With r2SCAN meta-GGA, we obtain for the (11-20) facet of NiCu3Al (space group R3m, #160) (7.8 Å film) a net magnetization of 0.1 μB per atom.
With DFT (PBEsol), we obtain for MnFe2Ni2 (space group P4/mmm, #123) (remark: doubtful: it relaxed to a cell whose proportions differ from the given one's by over 8%) a net magnetization of 1.1 μB per atom.
Calculations on a freestanding sheet of TiV2Se6 (space group C2/m, #12) (1 layer) with rVV10 yield a net magnetization of 0.2 μB per atom.
Calculations on Pt3PdNi4 (space group P4mm, #99) with DFT (PBEsol) yield a net magnetization of 0.5 μB per atom.
Calculations on the (110) facet of Mn2Ni4Zn3 (space group C2/m, #12) (9.9 Å film) with HSE06 hybrid DFT yield a net magnetization of 1.1 μB per atom.
With HSE06 hybrid DFT, we obtain for CuC4N6 (space group P42/mnm, #136) a net magnetization of 0.1 μB per atom.
With r2SCAN meta-GGA, we obtain for the (100) facet of CoNi (space group Pnma, #62) (8.5 Å film) a net magnetization of 1.3 μB per atom.
With BEEF-vdW, we obtain for the (110) facet of TiMnRhGe (space group F-43m, #216) (6.3 Å film) a net magnetization of 0.5 μB per atom.
Calculations on TiV5Ag8 (space group Amm2, #38) with r2SCAN meta-GGA (remark: doubtful) yield a net magnetization of 0.6 μB per atom.
Calculations on the (11-20) facet of ZnMoF6 (space group R-3, #148) (13.0 Å film) with GAM yield a net magnetization of 0.2 μB per atom.
Calculations on a (100)-oriented film of YMnSiN (about 7 Å thick (on the ordered crystal's own axes), with Fe for the outermost Mn) with DFT (PBEsol) yield a net magnetization of 0.3 μB per atom.
Calculations on MoWIn2O8 (space group P-1, #2) with BLYP yield a net magnetization of 0.1 μB per atom.